Relaxed structures from a DFT study of interstitial O near the interface of Al2O3 on cation-terminated In0.5Ga0.5As(001)

They can include metastable forms and reference structures, such as a clean host or a free molecule. Learned potentials proposed many of the starting structures, and made any amorphous part.

A periodic cell (Al58As48Ga28H2In28O99, charge -1, net moment 1 μB), relaxed in r2SCAN:
263
Lattice="11.849 0 0 0 11.7451 0 0.4268 0.5867 31.418" pbc="T T T"
Ga 9.107 3.131 0.022
O 7.864 10.667 -0.001
In 0.581 0.186 0.089
In 6.56 5.657 0.073
In 11.426 6.606 0.145
Ga 2.654 3.404 0.189
In 6.17 0.026 0.566
Ga 8.959 9.383 0.676
Ga 2.953 9.199 0.912
As 4.399 4.78 1.549
As 10.268 4.743 1.616
As 7.683 1.843 1.665
As 7.588 7.545 1.726
As 1.758 1.754 1.845
As 1.537 7.474 1.792
As 10.559 10.826 1.814
As 4.448 10.633 2.123
In 0.061 3.275 3.092
In 5.956 3.301 3.076
Ga 9.064 0.405 3.199
Ga 3.106 6.119 3.188
Ga 8.924 6.128 3.207
In 0.081 9.149 3.246
In 6.047 8.955 3.321
Ga 3.035 0.392 3.433
As 1.706 4.663 4.642
As 7.683 10.573 4.626
As 4.501 1.842 4.743
As 10.349 1.873 4.707
As 7.563 4.676 4.68
As 10.33 7.617 4.665
As 4.352 7.605 4.754
As 1.68 10.566 4.779
In 6.079 0.272 6.134
In 0.119 6.167 6.112
Ga 8.994 9.11 6.135
In 11.91 0.338 6.164
Ga 3.065 3.254 6.171
Ga 8.955 3.265 6.174
In 6.005 6.153 6.179
Ga 3.045 9.115 6.224
As 1.703 1.774 7.631
As 7.631 1.757 7.645
As 10.356 4.72 7.616
As 1.68 7.625 7.649
As 7.616 7.656 7.615
As 4.449 10.587 7.633
As 10.337 10.575 7.627
As 4.414 4.698 7.662
Ga 3.069 0.302 9.099
Ga 8.99 0.288 9.117
In 6.026 3.225 9.119
In 11.94 3.237 9.103
Ga 3.052 6.166 9.114
Ga 8.994 6.191 9.08
In 6.019 9.106 9.119
In 11.92 9.1 9.107
As 1.682 10.574 10.545
As 10.366 1.749 10.579
As 4.429 1.757 10.58
As 1.676 4.721 10.574
As 7.639 4.728 10.55
As 4.434 7.603 10.574
As 10.357 7.608 10.588
As 7.627 10.562 10.583
Ga 3.051 3.249 12.017
Ga 9.013 3.267 12.018
Ga 3.021 9.066 11.989
Ga 8.973 9.063 12.049
In 6.064 0.321 12.067
In 11.956 0.277 12.081
In 6.057 6.168 12.089
In 11.947 6.156 12.118
As 4.419 10.509 13.378
As 1.676 1.835 13.489
As 7.657 1.855 13.486
As 4.433 4.673 13.495
As 10.337 10.508 13.493
As 10.375 4.649 13.576
As 7.666 7.604 13.58
As 1.694 7.656 13.555
Ga 3.093 0.284 14.771
Ga 9.02 0.332 14.896
In 6.01 3.237 15.041
Ga 3.082 6.137 14.973
In 6.01 9.145 14.951
Ga 9.016 6.082 15.097
In 11.831 9.01 15.071
In 11.958 3.215 15.151
As 1.642 10.695 16.207
As 4.526 1.508 16.322
As 7.461 10.846 16.274
As 4.554 7.526 16.409
As 10.412 1.567 16.524
As 1.807 4.703 16.506
As 7.654 4.58 16.579
As 10.396 7.457 16.657
Ga 2.931 9.011 17.393
Ga 8.784 9.168 17.421
Ga 3.144 2.927 17.709
Ga 8.899 2.816 18.021
In 6.424 6.427 17.989
In 0.49 0.443 18.072
O 1.543 7.964 18.108
O 7.315 8.269 18.193
In 0.492 6.161 18.321
In 6.032 0.465 18.353
O 1.679 2.096 18.575
O 7.866 1.493 18.907
O 4.427 3.317 18.986
H 9.687 3.708 19.014
O 2.835 9.976 19.045
O 8.8 10.176 19.05
O 3.533 5.977 19.521
O 4.247 0.713 19.574
Al 1.388 8.956 19.556
Al 7.206 9.357 19.614
O 5.723 10.343 19.581
O 0.836 4.555 19.723
O 11.517 9.247 19.766
Al 4.727 4.79 19.902
O 6.207 5.785 19.949
O 11.77 11.67 19.983
Al 1.225 2.888 20.09
Al 10.248 10.604 20.107
Al 3.992 10.799 20.162
O 11.717 6.818 20.376
Al 8.074 1.401 20.735
Al 4.368 2.158 20.686
O 11.54 2.415 20.793
O 6.304 2.093 20.919
O 2.232 8.189 20.898
O 7.255 8.236 20.935
Al 3.211 6.771 20.996
O 9.645 0.424 21.065
O 2.647 2.876 21.122
Al 0.546 5.445 21.199
Al 10.978 8.222 21.243
O 9.635 9.475 21.351
O 8.631 2.993 21.482
O 4.8 3.909 21.457
Al 11.537 0.781 21.708
Al 6.382 6.762 21.681
O 3.103 10.492 21.701
O 7.412 11.812 21.846
Al 10.356 3.185 21.91
Al 6.773 3.581 21.983
O 2.183 5.618 21.956
O 4.611 6.888 22.046
O 4.341 0.978 22.188
O 11.059 4.81 22.18
Al 8.454 8.494 22.326
O 7.027 5.253 22.448
O 9.849 7.287 22.412
Al 2.099 9.144 22.426
O 1.356 0.817 22.453
Al 3.122 4.04 22.471
O 12.133 8.831 22.465
Al 6.04 0.96 22.571
Al 9.002 11.396 22.755
O 10.85 11.311 23.001
Al 2.996 11.775 23.102
O 11.032 2.183 23.197
O 7.226 7.53 23.206
O 6.592 2.532 23.386
Al 10.369 5.931 23.385
O 1.611 3.711 23.576
O 2.89 8.101 23.642
O 8.518 9.823 23.585
O 4.153 4.749 23.737
Al 11.71 10.019 23.728
Al 1.193 1.978 23.797
Al 3.802 6.567 23.816
O 1.593 10.297 23.913
O 8.876 1.011 23.965
Al 7.536 6.034 24.118
O 9.125 5.07 24.237
O 3.898 10.624 24.347
O 6.253 12.016 24.267
O 2.861 1.378 24.405
O 11.817 6.36 24.367
Al 7.359 1.577 24.644
Al 1.208 5.045 24.687
O 5.229 6.719 24.845
Al 10.35 1.583 24.877
Al 2.74 9.327 24.988
Al 8.018 9.038 25.081
O 12.131 1.459 25.223
O 6.894 4.787 25.247
O 10.954 9.31 25.186
Al 5.117 4.779 25.255
O 2.597 5.923 25.259
Al 5.343 10.921 25.265
O 8.463 7.303 25.361
O 6.29 9.419 25.35
Al 11.827 7.771 25.604
Al 8.539 4.045 25.72
O 10.213 3.231 25.796
Al 3.772 1.576 25.91
O 4.67 3.136 25.998
Al 5.403 8.035 25.98
O 7.816 2.396 26.088
O 1.478 8.506 26.116
O 0.965 4.322 26.287
O 3.849 8.782 26.319
O 9.806 12.184 26.314
O 8.629 9.632 26.64
O 4.822 12.001 26.562
Al 10.309 10.439 26.669
Al 0.802 1.016 26.8
O 10.969 6.818 26.849
Al 9.147 6.742 26.899
Al 2.588 5.145 26.999
O 4.503 5.42 26.977
O 12.169 11.127 26.982
O 2.44 1.496 27.114
Al 11.393 3.598 27.068
O 8.754 5.059 27.22
O 6.479 7.468 27.252
Al 8.567 1.319 27.478
Al 2.637 8.143 27.567
Al 4.835 3.719 27.758
O 7.207 12.006 27.837
O 11.655 2.047 27.889
O 1.785 6.528 27.853
Al 7.563 8.899 28.032
O 3.044 3.847 28.201
O 10.848 9.499 28.194
Al 5.514 6.339 28.26
Al 11.95 6.278 28.257
O 8.812 7.516 28.408
Al 5.467 12.158 28.376
O 4.893 2.152 28.508
O 8.787 2.781 28.535
O 6.248 4.656 28.534
O 5.997 9.707 28.51
O 11.685 4.555 28.608
O 4.07 7.53 28.558
Al 0.433 10.407 28.564
Al 8.008 4.304 28.706
O 1.995 9.526 28.726
Al 3.085 1.96 28.751
O 9.404 12.17 28.974
O 3.668 11.924 29.102
Al 10.796 1.349 29.302
Al 9.933 8.542 29.384
O 8.435 9.638 29.424
Al 5.155 8.566 29.498
Al 7.914 11.334 29.537
O 11.343 7.19 29.577
O 11.973 11.755 29.711
Al 3.042 10.508 29.799
Al 0.668 3.64 29.946
O 6.116 7.112 29.872
O 1.762 2.225 29.956
O 6.288 12.023 30.042
O 8.34 4.813 30.448
O 10.979 2.719 30.561
H 4.163 3.418 30.656
O 4.184 9.419 30.657
O 1.48 4.755 31.037
O 10.437 8.829 31.11
O 2.208 10.837 31.325

A periodic cell (Al58As48Ga28H2In28O99), relaxed in r2SCAN:
263
Lattice="11.849 0 0 0 11.7451 0 0.4268 0.5867 31.418" pbc="T T T"
Ga 9.109 3.117 0.009
O 7.864 10.665 0.003
In 0.584 0.181 0.08
In 6.565 5.645 0.062
In 11.431 6.596 0.137
Ga 2.646 3.39 0.17
In 6.168 0.021 0.563
Ga 8.962 9.379 0.665
Ga 2.957 9.194 0.909
As 4.403 4.77 1.542
As 10.271 4.733 1.609
As 7.69 1.832 1.666
As 7.596 7.532 1.718
As 1.765 1.742 1.842
As 1.545 7.462 1.787
As 10.562 10.818 1.812
As 4.452 10.624 2.128
In 0.064 3.264 3.083
In 5.961 3.295 3.07
Ga 9.07 0.394 3.202
Ga 3.11 6.106 3.184
Ga 8.933 6.118 3.202
In 0.09 9.137 3.239
In 6.059 8.939 3.312
Ga 3.039 0.382 3.435
As 1.706 4.654 4.636
As 7.682 10.564 4.624
As 4.503 1.842 4.74
As 10.352 1.869 4.705
As 7.568 4.669 4.676
As 4.354 7.601 4.746
As 10.331 7.616 4.66
As 1.681 10.555 4.778
In 6.082 0.266 6.131
In 0.123 6.16 6.109
Ga 8.998 9.103 6.14
In 11.914 0.331 6.16
Ga 3.067 3.25 6.175
Ga 8.96 3.261 6.176
In 6.011 6.148 6.174
Ga 3.05 9.105 6.226
As 1.702 1.771 7.629
As 7.63 1.755 7.641
As 10.355 4.724 7.614
As 1.678 7.62 7.646
As 7.614 7.653 7.614
As 4.447 10.589 7.629
As 10.336 10.578 7.626
As 4.413 4.703 7.657
Ga 3.069 0.301 9.104
Ga 8.991 0.287 9.122
In 6.029 3.226 9.117
In 11.945 3.238 9.101
Ga 3.053 6.163 9.121
Ga 8.995 6.189 9.087
In 6.021 9.106 9.119
In 11.921 9.099 9.106
As 1.675 10.577 10.545
As 4.425 1.766 10.576
As 10.364 1.759 10.575
As 1.671 4.724 10.576
As 7.632 4.731 10.551
As 4.429 7.612 10.571
As 10.354 7.615 10.587
As 7.623 10.566 10.583
Ga 3.05 3.251 12.026
Ga 9.012 3.272 12.024
Ga 3.015 9.069 11.996
In 6.062 0.327 12.07
In 11.953 0.284 12.084
In 6.055 6.175 12.092
In 11.945 6.161 12.124
Ga 8.971 9.067 12.057
As 4.412 10.519 13.374
As 1.669 1.843 13.491
As 7.65 1.864 13.485
As 4.427 4.684 13.495
As 10.331 10.52 13.495
As 10.367 4.66 13.577
As 7.66 7.613 13.581
As 1.687 7.663 13.558
Ga 3.088 0.288 14.781
Ga 9.012 0.343 14.907
In 6.012 3.251 15.047
Ga 3.076 6.144 14.986
In 6.003 9.155 14.957
Ga 9.011 6.092 15.111
In 11.825 9.019 15.079
In 11.951 3.221 15.158
As 1.634 10.704 16.211
As 4.527 1.518 16.316
As 7.445 10.86 16.276
As 4.548 7.538 16.412
As 10.407 1.577 16.528
As 1.801 4.704 16.507
As 7.649 4.593 16.587
As 10.391 7.472 16.66
Ga 2.925 9.018 17.404
Ga 8.772 9.178 17.436
Ga 3.142 2.925 17.724
Ga 8.896 2.822 18.036
In 6.415 6.438 18.004
In 0.487 0.445 18.085
O 1.536 7.971 18.109
O 7.302 8.282 18.199
In 0.506 6.162 18.343
In 6.025 0.482 18.385
O 1.673 2.1 18.578
O 7.867 1.496 18.911
O 4.429 3.319 18.985
H 9.683 3.725 19.018
O 2.826 9.984 19.048
O 8.79 10.187 19.055
O 3.527 5.976 19.522
O 4.23 0.721 19.571
Al 1.379 8.96 19.564
Al 7.197 9.366 19.629
O 5.717 10.357 19.588
O 0.836 4.553 19.731
O 11.507 9.246 19.766
Al 4.722 4.79 19.909
O 6.203 5.784 19.953
O 11.766 11.668 19.987
Al 1.22 2.885 20.099
Al 10.242 10.606 20.116
Al 3.982 10.806 20.172
O 11.715 6.816 20.378
Al 8.072 1.398 20.745
Al 4.363 2.156 20.698
O 11.532 2.414 20.793
O 6.298 2.085 20.916
O 2.227 8.188 20.898
O 7.245 8.236 20.94
Al 3.206 6.77 21.001
O 9.642 0.423 21.069
O 2.645 2.873 21.126
Al 0.542 5.444 21.209
Al 10.97 8.22 21.247
O 9.625 9.472 21.351
O 8.624 2.992 21.484
O 4.797 3.904 21.459
Al 11.529 0.784 21.721
Al 6.377 6.761 21.69
O 3.092 10.489 21.703
O 7.408 11.804 21.847
Al 10.349 3.185 21.914
Al 6.768 3.577 21.986
O 2.18 5.616 21.96
O 4.606 6.883 22.048
O 4.337 0.965 22.185
O 11.052 4.809 22.183
Al 8.448 8.491 22.331
O 9.843 7.285 22.412
Al 2.092 9.139 22.43
O 1.351 0.816 22.455
Al 3.116 4.039 22.477
O 7.02 5.248 22.451
O 12.126 8.83 22.465
Al 6.035 0.95 22.576
Al 8.996 11.391 22.763
O 10.844 11.307 23.005
Al 2.988 11.768 23.108
O 11.026 2.176 23.195
O 7.221 7.526 23.209
O 6.585 2.524 23.386
Al 10.363 5.93 23.389
O 1.605 3.709 23.577
O 2.885 8.097 23.645
O 8.514 9.819 23.591
O 4.149 4.744 23.74
Al 11.705 10.016 23.732
Al 1.192 1.975 23.802
Al 3.797 6.563 23.822
O 1.588 10.293 23.916
O 8.869 1.008 23.967
Al 7.53 6.03 24.123
O 9.12 5.066 24.239
O 6.249 12.01 24.271
O 2.859 1.375 24.405
O 11.813 6.358 24.368
O 3.893 10.62 24.35
Al 7.352 1.574 24.648
Al 1.203 5.043 24.69
O 5.228 6.713 24.847
Al 10.346 1.577 24.878
Al 2.736 9.322 24.991
Al 8.016 9.034 25.087
O 12.128 1.456 25.224
O 6.89 4.779 25.249
O 10.949 9.307 25.189
Al 5.114 4.772 25.257
O 2.594 5.919 25.262
Al 5.339 10.914 25.268
O 8.458 7.298 25.365
O 6.287 9.414 25.354
Al 11.823 7.768 25.606
Al 8.536 4.039 25.72
O 10.208 3.224 25.796
Al 3.77 1.57 25.91
O 4.668 3.129 26.001
Al 5.401 8.029 25.982
O 7.811 2.391 26.093
O 1.474 8.502 26.119
O 0.961 4.318 26.289
O 3.846 8.776 26.321
O 9.803 12.179 26.316
O 8.626 9.627 26.647
O 4.819 11.995 26.565
Al 10.306 10.434 26.672
Al 0.799 1.011 26.8
O 10.965 6.813 26.849
Al 9.144 6.735 26.901
Al 2.586 5.139 27
O 4.5 5.413 26.98
O 12.165 11.122 26.984
O 2.438 1.489 27.115
Al 11.389 3.592 27.067
O 8.752 5.05 27.221
O 6.476 7.463 27.257
Al 8.564 1.312 27.478
Al 2.634 8.136 27.569
Al 4.833 3.713 27.76
O 7.203 12.001 27.841
O 11.657 2.043 27.892
O 1.783 6.521 27.856
Al 7.562 8.889 28.036
O 3.04 3.841 28.205
O 10.846 9.492 28.196
Al 5.511 6.332 28.26
Al 11.947 6.272 28.254
O 8.81 7.507 28.412
Al 5.462 12.153 28.376
O 4.891 2.147 28.513
O 8.793 2.771 28.543
O 6.246 4.649 28.538
O 5.999 9.704 28.517
O 11.679 4.55 28.608
O 4.067 7.525 28.561
Al 0.431 10.401 28.564
Al 3.084 1.953 28.749
Al 8.006 4.293 28.703
O 1.992 9.519 28.73
O 9.401 12.157 28.974
O 3.664 11.919 29.105
Al 10.789 1.343 29.298
Al 9.933 8.533 29.383
O 8.434 9.627 29.435
Al 5.154 8.56 29.498
Al 7.91 11.324 29.534
O 11.34 7.18 29.576
O 11.971 11.752 29.712
Al 3.039 10.501 29.799
Al 0.665 3.633 29.938
O 6.113 7.105 29.874
O 1.769 2.224 29.964
O 6.285 12.016 30.044
O 8.339 4.802 30.448
O 10.98 2.709 30.562
H 4.175 3.423 30.653
O 4.184 9.415 30.659
O 1.471 4.746 31.039
O 10.443 8.821 31.112
O 2.207 10.83 31.329

A periodic cell (Al58As48Ga28H2In28O99, charge -2), relaxed in r2SCAN:
263
Lattice="11.849 0 0 0 11.7451 0 0.4268 0.5867 31.418" pbc="T T T"
Ga 9.11 3.131 0.023
In 6.561 5.684 0.049
O 7.859 10.667 0.007
In 0.607 0.148 0.102
Ga 2.708 3.368 0.24
In 11.404 6.665 0.239
In 6.161 0.022 0.565
Ga 8.937 9.393 0.716
Ga 2.978 9.176 0.89
As 4.412 4.791 1.549
As 10.262 4.736 1.63
As 7.678 1.841 1.659
As 7.572 7.541 1.743
As 1.552 7.489 1.823
As 10.561 10.82 1.832
As 1.756 1.723 1.867
As 4.444 10.62 2.12
In 0.059 3.258 3.097
In 5.955 3.293 3.075
Ga 9.057 0.403 3.202
Ga 3.103 6.108 3.199
Ga 8.908 6.113 3.217
In 6.031 8.949 3.337
In 0.078 9.149 3.276
Ga 3.028 0.364 3.448
As 1.697 4.651 4.647
As 7.673 10.567 4.631
As 4.495 1.828 4.743
As 10.337 1.865 4.715
As 7.547 4.665 4.692
As 10.318 7.601 4.673
As 4.34 7.592 4.769
As 1.672 10.559 4.807
In 6.062 0.256 6.139
In 0.104 6.147 6.116
Ga 8.977 9.094 6.134
In 11.892 0.328 6.176
Ga 3.052 3.234 6.167
Ga 8.938 3.251 6.176
In 5.989 6.137 6.189
Ga 3.03 9.096 6.235
As 7.61 1.746 7.65
As 1.681 1.767 7.64
As 10.334 4.703 7.623
As 7.596 7.644 7.624
As 4.43 10.572 7.642
As 10.314 10.56 7.632
As 4.392 4.679 7.665
As 1.657 7.61 7.657
Ga 3.041 0.285 9.094
Ga 8.963 0.271 9.111
In 5.998 3.205 9.118
In 11.911 3.218 9.109
Ga 3.027 6.145 9.106
Ga 8.969 6.17 9.078
In 5.992 9.085 9.122
In 11.893 9.083 9.106
As 1.648 10.563 10.549
As 4.394 1.742 10.581
As 10.33 1.728 10.586
As 1.645 4.711 10.575
As 7.608 4.707 10.556
As 4.401 7.58 10.577
As 10.323 7.592 10.589
As 7.598 10.549 10.582
Ga 3.009 3.231 12.004
Ga 8.971 3.238 12.02
Ga 2.981 9.043 11.975
Ga 8.939 9.047 12.036
In 6.029 0.304 12.051
In 11.915 0.254 12.083
In 6.021 6.142 12.082
In 11.914 6.141 12.108
As 4.368 10.502 13.362
As 1.63 1.824 13.486
As 7.612 1.822 13.5
As 4.391 4.648 13.493
As 10.291 10.485 13.501
As 10.335 4.636 13.567
As 1.645 7.648 13.56
As 7.626 7.591 13.572
Ga 3.044 12.017 14.75
Ga 8.964 0.288 14.902
Ga 3.023 6.107 14.944
In 5.965 9.139 14.904
In 5.94 3.188 15.032
In 11.905 3.202 15.136
Ga 8.984 6.073 15.074
In 11.773 8.986 15.082
As 1.581 10.697 16.2
As 4.472 1.451 16.332
As 7.416 10.781 16.304
As 4.483 7.541 16.369
As 10.351 1.553 16.516
As 7.617 4.546 16.534
As 1.749 4.694 16.503
As 10.34 7.433 16.681
Ga 2.875 9.024 17.378
Ga 8.722 9.125 17.486
Ga 3.055 2.88 17.652
In 6.38 6.433 17.831
Ga 8.847 2.803 18.01
In 0.415 0.443 18.064
O 1.48 7.983 18.095
In 6.025 0.385 18.335
In 0.464 6.159 18.33
O 7.343 8.171 18.372
O 1.599 2.096 18.58
O 7.811 1.492 18.911
O 4.331 3.274 18.942
H 9.624 3.7 19.007
O 2.806 9.974 19.039
O 8.725 10.189 19.081
O 3.377 5.955 19.485
Al 1.33 8.98 19.538
O 4.258 0.671 19.577
O 5.709 10.265 19.656
O 0.736 4.568 19.754
Al 4.576 4.763 19.805
O 6.059 5.776 19.794
Al 7.207 9.304 19.757
O 11.467 9.284 19.77
O 11.701 11.708 19.988
Al 1.155 2.905 20.09
Al 10.184 10.627 20.132
Al 3.98 10.763 20.167
O 11.672 6.843 20.376
Al 8.018 1.426 20.738
Al 4.319 2.144 20.656
O 11.473 2.458 20.826
O 6.248 2.119 20.909
O 2.164 8.208 20.879
Al 3.085 6.758 20.963
O 9.575 0.449 21.067
O 2.602 2.893 21.098
Al 0.431 5.46 21.236
O 7.152 8.173 21.152
Al 10.932 8.24 21.244
O 9.537 9.436 21.31
O 4.758 3.951 21.389
Al 6.183 6.668 21.372
O 8.562 3.045 21.48
Al 11.496 0.821 21.707
O 3.083 10.495 21.697
Al 6.696 3.611 21.927
O 7.359 11.864 21.881
Al 10.292 3.239 21.958
O 2.101 5.621 21.959
O 4.529 6.89 21.956
O 4.287 1.018 22.193
O 10.967 4.865 22.261
O 6.928 5.368 22.333
O 9.837 7.296 22.405
Al 8.463 8.484 22.444
Al 2.056 9.158 22.407
O 1.318 0.85 22.453
Al 3.053 4.047 22.452
O 12.084 8.884 22.462
Al 5.983 1.015 22.586
Al 8.962 11.462 22.789
O 10.822 11.352 22.954
Al 2.963 11.763 23.118
O 10.985 2.226 23.227
O 6.551 2.614 23.372
Al 10.283 6.028 23.524
O 1.585 3.725 23.596
O 2.848 8.093 23.603
O 8.559 9.894 23.595
O 4.135 4.742 23.681
Al 11.712 10.101 23.722
Al 1.173 1.993 23.812
Al 3.742 6.558 23.799
O 7.544 7.62 23.755
O 1.607 10.334 23.877
O 8.845 1.079 23.989
Al 7.355 5.903 23.996
O 8.981 5.073 24.209
O 3.903 10.61 24.35
O 6.195 12.109 24.283
O 2.828 1.359 24.422
O 11.789 6.359 24.429
Al 7.321 1.654 24.646
Al 1.177 5.066 24.727
O 5.229 6.714 24.74
Al 10.326 1.657 24.913
Al 8.16 8.911 25.041
Al 2.703 9.303 24.968
O 12.109 1.495 25.238
Al 5.037 4.757 25.24
O 6.815 4.777 25.244
O 11.02 9.521 25.223
O 2.623 5.895 25.252
O 6.354 9.442 25.321
Al 5.37 10.912 25.254
O 9.429 7.509 25.417
Al 8.517 4.098 25.738
Al 11.61 7.819 25.66
O 10.22 3.321 25.827
Al 3.767 1.545 25.913
Al 5.448 8.051 25.875
O 4.642 3.119 25.987
O 7.808 2.452 26.095
O 1.424 8.466 26.09
O 3.852 8.722 26.238
O 9.801 0.512 26.341
O 1.004 4.311 26.327
O 8.624 9.674 26.62
O 4.823 11.976 26.568
Al 10.303 10.503 26.663
Al 0.805 1.067 26.814
O 4.527 5.413 26.94
Al 2.619 5.124 27.012
Al 9.388 6.741 26.986
O 11.172 6.717 27.024
O 12.18 11.187 27.01
O 2.452 1.509 27.13
Al 11.407 3.654 27.125
O 6.587 7.45 27.102
O 8.739 5.124 27.213
Al 8.574 1.369 27.498
Al 2.661 8.127 27.511
Al 4.864 3.716 27.752
O 7.223 12.049 27.848
O 11.657 2.08 27.911
O 1.917 6.505 27.92
Al 7.621 8.922 27.981
O 3.093 3.845 28.223
Al 5.583 6.368 28.17
O 10.867 9.514 28.179
Al 12.116 6.272 28.415
O 8.877 7.534 28.43
Al 5.482 12.155 28.368
O 4.926 2.149 28.502
O 8.803 2.84 28.526
O 6.266 4.675 28.506
O 4.161 7.557 28.476
O 6.041 9.698 28.453
Al 0.466 10.406 28.546
Al 8.021 4.352 28.709
O 11.759 4.556 28.696
O 2.033 9.522 28.684
Al 3.115 1.962 28.764
O 9.405 12.223 29.005
O 3.691 11.922 29.102
Al 10.835 1.34 29.324
Al 9.965 8.585 29.402
O 8.462 9.667 29.4
Al 5.207 8.576 29.459
Al 7.926 11.35 29.539
O 11.458 7.253 29.655
O 11.985 11.733 29.726
O 6.199 7.132 29.795
Al 3.071 10.49 29.774
O 1.783 2.191 29.965
Al 0.704 3.609 30.015
O 6.282 11.989 30.044
O 8.351 4.835 30.451
O 10.997 2.703 30.593
O 4.216 9.396 30.629
H 4.196 3.327 30.712
O 1.537 4.71 31.091
O 10.411 8.845 31.141
O 2.227 10.8 31.299
